DFT results

compound, symmetry, functional, result
monoclinic Ba2YCu5S6, C2/m, r2SCAN shifted to the HSE06 gap, index of refraction at 589 nm along a principal axis tilted 18° from a 2.76; refractive index at 20° from [001] at a wavelength of 589 nm 2.85; b-axis refractive index at 589 nm 2.86
Ti3Cr2Ga6, Pmmn, DFT-r2SCAN, atomic volume 15.4 Å³/atom